Task: estimate the revPBE+D3(BJ) result for Al3As2PO12 in C2 (remark: doubtful: it includes the strain energy of another functional's geometry).
Answer: energy of mixing from AlAsO4 and AlPO4 in the P3121 structure 0.781 meV/atom